We ran hybrid DFT (HSE06) on a vacant Al site adjacent to Zn replacing Al in α-Al2O3 in R-3c (charge -2, spin 1, about C1 symmetry, nucleus: O with 2 Al at 1.85 to 1.90 Å and 1 Zn at 2.12 Å, 3.25 Å from the atom with the most spin) and found that its isotropic ¹⁷O hyperfine coupling a is -24.4 MHz, its axial ¹⁷O hyperfine coupling b (A∥ = a + 2b) is -59.8 MHz, its quadrupole coupling eQVzz/h of ¹⁷O is -13.8 MHz, its field-gradient asymmetry η is 0.37, its net spin on the atom (in its Voronoi cell) is 0.778 electrons and its net s spin on the atom (in its PAW sphere) is 0.012 electrons.
When intact adsorbed EtOH on bare β-Ga2O3(010) (coverage 0.73 per nm²) is calculated with r2SCAN on r2SCAN+rVV10 geometries (remark: the surface is metastable, as it has a lower form), the shift of the vacuum level by the adsorbate (relative to the adsorbate-free surface) is -0.63 eV.
We ran rev-vdW-DF2 on an adlayer of NH on Al/Cu-terminated θ-CuAl2(101) (1.41 nm² cell) and found that its work function (8.5 per nm²) is 3.14 eV and its mean Bader charge per adsorbate (8.5 per nm²) is -1.55 e.
When an O atom (bonded to 3 In and 1 Ga; 2.48 Å from the defect) at an O vacancy with one H 3.4 Å away (charge -1; as H on metal; the missing O was bonded to 3 In and 1 Zn; the metals nearest to the vacant site are Ga at 1.6 Å, In at 1.7 Å, In at 2.4 Å, Zn at 3.0 Å and In at 3.6 Å) in amorphous phase of In-Ga-Zn-O with 2:1:1 cation stoichiometry is calculated with HSE06 on r2SCAN geometries (remark: such values missed their lab check; a learned potential made the glass; metals trap two of the electrons, and in HSE06 such forms are almost never as stable as charge +1), the quadrupole coupling C_Q of ¹⁷O is 3.63 MHz.
We ran DD-PBE0 on HSE06 geometries on Al on Si's site next to Ga on Si's site in alpha-quartz SiO2 in P3221 (charge -1, spin 1/2, about C1 symmetry, nucleus: O with 1 Si at 1.58 Å and 1 Al at 1.70 Å, 2.71 Å from the atom with the most spin) and found that its isotropic ¹⁷O hyperfine coupling a is -1.59 MHz, its axial ¹⁷O hyperfine coupling b (A∥ = a + 2b) is -2.95 MHz, its quadrupole coupling eQVzz/h of ¹⁷O is -3.75 MHz and its net spin on the atom (in its Voronoi cell) is 0.013 electrons.
We ran r2SCAN molecular dynamics on a recoiling As atom in AlAs in F-43m (bonded to 4 Al, 144-atom cell at 0 K, kicked along [-0.08 -1 -0.75], 33° from pointing at a bonded neighbour, on a line that passes 0.6 Å from the As atom 4.0 Å ahead) (remark: not checked against measurements) and found that its threshold displacement energy (for any lasting damage) is 44.8 eV and its threshold displacement energy (for a Frenkel pair, not necessarily of the struck atom) is 44.8 eV.
When a silicon vacancy near the interface between SiO2 and Si0.75Ge0.25(001) strained to the Si lattice (2.2 Å into the Si0.75Ge0.25 from interface 1, at a site bonded to 1 Ge + 3 Si) is calculated with DFT (r2SCAN) (remark: one site in one model; one charge is only metastable; includes a wider rearrangement of the stack; the carrier is trapped on other atoms nearby; its rebonding leaves an atom further out short of a bond; not converged with the cell's size; the same calculation in HSE06 missed its lab check), the transition level above valence band of Si0.75Ge0.25 (-1/-2) is 0.70 eV.
We ran r2SCAN+rVV10 on rescaled rev-vdW-DF2 geometries on the W(100) slab with a single Nb-for-W substitution at 3.1 Å depth (remark: the same calculation in rev-vdW-DF2 missed its lab check on pure metals) and found that its substitution energy (Nb taken from solid Nb, W returned to solid W) is -0.34 eV and its segregation energy (from the like site 4.6 Å deep, negative if this site is favored) is -0.15 eV.